DFT results

niobium gallium boride (Nb₂GaB) (#194)
functional: DFT-r2SCAN
Drude plasma frequency: 3.53 eV
√⟨v_F²⟩: 5.53 ×10⁵ m/s
resistivity–mean free path product (ρλ): 23.3 ×10⁻¹⁶ Ω m²
min. plasma freq.: 3.28 eV
maximum Drude plasma frequency: 3.99 eV
ρλ product along the best axis: 18.4 ×10⁻¹⁶ Ω m²

YScRu intermetallic (#107)
functional: DFT-r2SCAN
ε2^inter(0.5 eV): 41
ε2^inter(0.75 eV): 19
ε2^inter(1 eV): 31
ε2^inter(1.25 eV): 32
ε2^inter(1.5 eV): 27
ε2^inter(2 eV): 15